With PBEsol, we obtain for RuBiO3 (R3c) (remark: doubtful) a density of states within about 0.4 eV of the Fermi energy of 0.577 states/eV per atom.
Calculations on Nb incorporated on the W sublattice (site 1 of 2) in ReMoW2S8 (Pmm2) (1/4 substitution) with LDA yield a density of states within about 0.4 eV of the Fermi energy of 0.133 states/eV per atom.
With r2SCAN+D3(BJ), we obtain for Zn incorporated on the Au sublattice in fluorite-type Al2Au (1/16 substitution) (remark: doubtful) a density of states within about 0.4 eV of the Fermi energy of 0.307 states/eV per atom.
With r2SCAN, we obtain for Cr incorporated on the Fe sublattice in CsCl-type FeCo (1/16 substitution) a density of states within about 0.4 eV of the Fermi energy of 0.367 states/eV per atom, a near-E_F spin polarization of -10.65 %, a total magnetization of the cell of 75.14 μB and a maximum local spin moment of 3.044 μB.
With PBEsol, we obtain for hcp Ru (P63/mmc) a density of states within about 0.4 eV of the Fermi energy of 0.807 states/eV per atom.
Calculations on 1T-TiSe2 with LDA yield a density of states within about 0.4 eV of the Fermi energy of 0.336 states/eV per atom.
Calculations on B substituting for C in Si2CGe (Pmn21) (25% B) with PBEsol yield a density of states within about 0.4 eV of the Fermi energy of 0.095 states/eV per atom.
With PBEsol, we obtain for In incorporated on the Ta sublattice (site 1 of 4) in TaSiC2 (P3m1) (1/12 substitution) (remark: doubtful: the average over energy may be far from the value at the Fermi level itself, and can even change the other way) a density of states within about 0.4 eV of the Fermi energy of 0.206 states/eV per atom.
Calculations on a neutral H interstitial in rhombohedral Sb (R-3m) (32-atom cell) with PBE+D3(BJ) yield a density of states within about 0.4 eV of the Fermi energy of 0.261 states/eV per atom.
With optB88-vdW, we obtain for Si incorporated on the P sublattice (site 7 of 8) in NbTaP2 (Cm) (12.5% Si substitution) (remark: doubtful) a density of states within about 0.4 eV of the Fermi energy of 0.351 states/eV per atom.
With r2SCAN, we obtain for TaSi3C4 (P3m1) a density of states within about 0.4 eV of the Fermi energy of 0.134 states/eV per atom.
Calculations on RhTe2 (Pa-3) with SCAN yield a density of states within about 0.4 eV of the Fermi energy of 0.618 states/eV per atom.
With PBE+D3(BJ), we obtain for Cl incorporated on the S sublattice in 1T-PtSSe (1/9 substitution) a density of states within about 0.4 eV of the Fermi energy of 0.255 states/eV per atom.
Calculations on a neutral vacant Te site in PtTe (R-3m) (28-atom simulation cell, -1% equibiaxial strain parallel to (0001)) with PBEsol yield a density of states within about 0.4 eV of the Fermi energy of 0.515 states/eV per atom.
Calculations on Te incorporated on the Sb sublattice in Ga4Sb3P (P-43m) (8.33% Te substitution) with PBE (remark: doubtful) yield a density of states within about 0.4 eV of the Fermi energy of 0.128 states/eV per atom.
With PBEsol, we obtain for Na substituting for Ca in CaHgGeSb2 (P-6m2) (1 in 6) a density of states within about 0.4 eV of the Fermi energy of 0.493 states/eV per atom.